r2SCAN meta-GGA gives Ge₆AsN₇ (101̄0) (P31c) a semilocal ionisation energy of 5.41 eV and a semilocal electron affinity of 3.42 eV.

r2SCAN meta-GGA gives Zr9Be8PbSi8Bi (P3m1) a density of 5.88 g/cm³, an energy above competing phases of 27 meV/atom, a cohesive energy of 5.30 eV/atom and a states at Fermi level of 0.22 per eV per atom.